bare Mo(110), TaCl5 adsorbed, 1.12 nm² cell
functional: rev-vdW-DF2//r2SCAN+rVV10
remark: this method missed its lab check on desorption
molecular adsorption energy (negative if bound): -4.31 eV